| crystal | space group | case | method | remark | in-plane (⊥ c) lattice thermal conductivity at 300 K [W/m-K] | lattice thermal conductivity along the c axis at 300 K [W/m-K] |
|---|---|---|---|---|---|---|
| 4H-SiC | P6₃mc | copper-for-carbon substitution, 4H, C(k) site, neutral charge state, 3 unpaired electrons, defect concentration 1×10²⁰ cm⁻³ | HSE06 (partly with r²SCAN force constants) + T-matrix and Boltzmann transport | the same calculation in r2SCAN missed its lab check; leaves out scattering by the defect's spin or reorientation; from a small supercell, whose images affect the defect strongly | 183 | 161 |